{"compound": "Fe7Rh", "space_group": "Im-3m", "method": "LDA", "DOS within ~0.4 eV of EF [states/eV per atom]": 0.985, "spin polarization near the Fermi level [%]": 11.39, "largest single-site spin moment (m_max) [μB]": 2.484}